[r²SCAN ΔSCF on r²SCAN+rVV10 geometries] clean (0001)-oriented α-Al2O3 surface, surface Al atom (bonded to 3 O, and to Cl of the adsorbate; 0.3 Å above the adsorbate-free surface's top heavy atom) beside intact adsorbed SiHCl3, adsorbed at an areal density of 0.73/nm² (remark: its lab check passed, but had no case like this; at best metastable, as a reacted form is lower; a bond of the surface opens): core-level Al 2p3/2 binding-energy shift (relative to the substrate's own line) = -0.16 eV, initial-state part of the Al 2p3/2 shift (relative to the substrate's own line) = -0.44 eV, final-state (screening) part of the Al 2p3/2 shift (relative to the substrate's own line) = 0.28 eV